kyanite (Al2SiO5) (space group P-1), Al vacancy, site 2i at 0.04 0.32 0.3 by HSE06 -> ZPL energy for electron capture by the -2 charge state 4.94 eV, dFC (electron capture, initial charge state -2) 1.53 eV, avg. phonon energy (e⁻ capture at q = -2) 77 meV, HR factor S, lower limit (e⁻ capture, charge state -2) 19.8, classical electron capture barrier ΔEb (initial charge -2) 1.90 eV, peak emission energy Eem for electron capture at charge -2 (if radiative) 3.41 eV
(011̄2)-oriented LiSbF₆ surface (space group R3̄, No. 148), F termination above 2 F by r2SCAN -> displacement of surface fluorine atoms away from the middle of the slab 0.09 angstrom